DFT results

bare m-HfO2(-111) surface, surface Hf atom (bonded to 6 O, and to N of the adsorbate; 0.9 Å below the adsorbate-free surface's top heavy atom; one of 2 alike) beside intact adsorbed Sn(NMe2)4, surface concentration Γ = 0.76 nm⁻²
functional: PBEsol ΔSCF on r2SCAN+rVV10 geometries
remark: its lab check passed, but had no case like this; its calibration, in a metal, may not carry over; less sure for a transition metal in a compound
EB(Hf 4f7/2) (adsorbate-free surface E_vac = 0, calibrated to one experimental line): 21.01 eV

Y2O3(111) (bixbyite, clean surface), Hf atom (in Cl3Hf; bonded to 3 Cl, and to 3 O of the surface) of reacted HfCl4 (split into Cl3Hf (on O and Y) and Cl (on Y)), surface concentration Γ = 0.52 nm⁻²
functional: PBEsol ΔSCF on r2SCAN+rVV10 geometries
remark: its lab check passed, but had no case like this; its calibration, in a metal, may not carry over; other products may be lower; less sure for a transition metal in a compound
EB(Hf 4f7/2) (adsorbate-free surface E_vac = 0, calibrated to one experimental line): 20.57 eV